NiAs2, (001) film, about 9 Å thick / GGA-PBE / work function Φ: 4.59 eV
(010)-oriented ordered Si0.5Ge0.25Sn0.25 surface (Cm), 10.3 Å thick / revPBE / work function Φ: 4.16 eV
(010)-oriented HfTiC surface (Cmmm), 7.6 Å thick / GGA-PBEsol / work function Φ: 3.49 eV
Hf2CN (Pmmn), (010) surface, 9.1 Å film / LDA / work function Φ: 3.01 eV